Calculated properties

* CaAu2O4 in I4_1/a, No. 88, conduction electrons: HSE06+SOC Seebeck coefficient at 900 K (doping 1e+18 per cm³) -738 μV/K, Seebeck coefficient at 900 K (doping 1e+19 per cm³) -539 μV/K, Seebeck coefficient at 900 K (doping 1e+20 per cm³) -342 μV/K, Seebeck coefficient at 900 K (doping 1e+21 per cm³) -150 μV/K
* CdCN2 in R-3m, holes: HSE06+SOC Seebeck coefficient at 900 K (doping 1e+18 per cm³) 811 μV/K, Seebeck coefficient at 900 K (doping 1e+19 per cm³) 613 μV/K, Seebeck coefficient at 900 K (doping 1e+20 per cm³) 414 μV/K, Seebeck coefficient at 900 K (doping 1e+21 per cm³) 217 μV/K
* LaBS3 in P2_1/m, No. 11: r2SCAN meta-GGA mean phonon frequency (La) 91 cm-1, mean phonon frequency (B) 643 cm-1, mean phonon frequency (S) 239 cm-1
* Ca3In2P4 in Pnnm, No. 58: r²SCAN+SOC undoped conductivity over relaxation time (a, 600 K) 6.9e-05 ×10¹⁸ per Ω m s, undoped conductivity over relaxation time (a, 900 K) 0.0046 ×10¹⁸ per Ω m s, undoped conductivity over relaxation time (b, 600 K) 2.5e-05 ×10¹⁸ per Ω m s, undoped conductivity over relaxation time (b, 900 K) 0.0018 ×10¹⁸ per Ω m s, undoped conductivity over relaxation time (c, 600 K) 0.00011 ×10¹⁸ per Ω m s, undoped conductivity over relaxation time (c, 900 K) 0.0092 ×10¹⁸ per Ω m s
* Y2MgF8 in C2/m, No. 12: r2SCAN meta-GGA electron Frohlich coupling 4.10, electron polaron binding 239 meV, electron polaron mass 1.7 m_e, mean longitudinal polar phonon 55 meV
* digallium pentatelluride in I4/m, No. 87, at 600 K: r²SCAN+rVV10 cubic forces at classical thermal displacements percent of harmonic 26, four phonon percent of heat carrying phonons scattering 13, tunnelling percent of conductivity 5
* M-type yttrium orthotantalate, at 300 K: r2SCAN meta-GGA lattice thermal conductivity 5.6 W/(m K), isotopically pure lattice thermal conductivity 5.6 W/(m K), lattice thermal conductivity in 100 nm grains 4.1 W/(m K), lattice thermal diffusivity 2.2 mm²/s, isochoric heat capacity 2.56 MJ/(m³ K), heat capacity weighted anharmonic linewidth percent of frequency 2.2
* MgNi2TeO6 in P2_1/c, No. 14, at 300 K: r²SCAN+U lattice thermal conductivity (a) 2.7 W/(m K), lattice thermal conductivity (b) 2.4 W/(m K), lattice thermal conductivity (c) 2.3 W/(m K)
* Ag2Ga2TeSe3 in C2, No. 5: HSE06+SOC undoped conductivity over relaxation time (best conducting, 900 K) 0.0014 ×10¹⁸ per Ω m s, undoped conductivity over relaxation time (second, 900 K) 0.0013 ×10¹⁸ per Ω m s, undoped conductivity over relaxation time (third, 900 K) 0.0013 ×10¹⁸ per Ω m s
* ordered Mg0.75Cd0.25O in Pmmm, No. 47, positive charge carriers (holes): HSE06+SOC Seebeck coefficient at 600 K (doping 1e+18 per cm³) 672 μV/K, Seebeck coefficient at 600 K (doping 1e+19 per cm³) 474 μV/K, Seebeck coefficient at 600 K (doping 1e+20 per cm³) 278 μV/K, Seebeck coefficient at 600 K (doping 1e+21 per cm³) 103 μV/K
* Nb2PS10 in P2_12_12, No. 18, at 300 K: r²SCAN+rVV10 frequency below which heat is carried in 100 nm grains (50%) 37 cm-1, frequency below which heat is carried in 100 nm grains (90%) 113 cm-1
* Ca2AlF7 in Pnma, No. 62: r2SCAN meta-GGA highest mode slope 7.2 cm-1/GPa, highest mode Gruneisen parameter 0.82, least Gruneisen parameter of modes from 50 cm-1 -4.1, bulk modulus 78 GPa
* Sr3PtO6 in R-3, No. 148, at 600 K: r2SCAN meta-GGA lattice thermal conductivity (a) 2.9 W/(m K), lattice thermal conductivity (b) 2.9 W/(m K), lattice thermal conductivity (c) 2.1 W/(m K)
* Ba5Pt2O9 in P321, No. 150, at 300 K: r2SCAN meta-GGA lattice thermal conductivity within one 100 nm grain (a) 1.1 W/(m K), lattice thermal conductivity within one 100 nm grain (b) 1.1 W/(m K), lattice thermal conductivity within one 100 nm grain (c) 1.9 W/(m K)
* cadmium silicon diphosphide in I-42d, No. 122: HSE06 hybrid DFT electronic permittivity 8.99, refractive index 3.00, birefringence 0.048, reflectance below the gap 0.250, electronic polarisability 14.7 Å³ per formula unit; vs experiment: refractive index 3.379 (at 632.8 nm, along c, 300 K), size of the birefringence 0.051 (at 2066 nm, 300 K, negative birefringence (ne < no))
* Gd3Au3Bi4 in I-43d, No. 220: r²SCAN+rVV10 (remark: without LO-TO splitting) top optical phonon 148 cm-1